bare a-Al₂O₃, one impact of a neutral 15 eV Ar atom, incident normally, aim point 0.1 Å from the uppermost atom, O, path passing top-level O at 0.10 Å and Al 0.5 Å below the top at 1.49 Å, slab at 0 K
functional: r²SCAN molecular dynamics
remark: the total energy wasn't well conserved; one trajectory, not a mean; a learned potential made the glass
maximum recoil energy of any Al target atom: 1.63 eV
maximum recoil energy of any O target atom: 7.44 eV